Calculated properties

formula & functional & energy change from the start [eV] \\
\hline
Si: the Si(001) surface with 1 C, 2 Cl and 1 Si added, structure c6874c & PBEsol & -0.45 \\
MgO: MgO with 1 B and 2 H added, and 1 Mg removed, in charge state +1, structure 4b32b8 & PBEsol & -1.81 \\
HfO2: polar orthorhombic HfO2 with 1 O, 1 Si, 1 Y and 1 H added, and 2 Hf removed, in charge state −2, structure c130b4 & DFT-r2SCAN & -0.55 \\
SiO2: α-quartz with 2 H added, in charge state +2, structure f892c8 & PBEsol & 0.80 \\
GaN: GaN with 1 C and 1 O added, and 1 N removed, in charge state +2, structure 1ec238 & PBEsol & -1.23 \\
Ru: the Ru(0001) surface with 1 O and 2 H added, structure 6e292f & PBEsol & -0.63 \\
SiC: 4H-SiC with 4 C and 1 H added, structure 4216fd & DFT-r2SCAN & -0.29 \\
MoS2: monolayer MoS2 with 3 Mo removed, structure 095b43 & PBEsol & 0.32 \\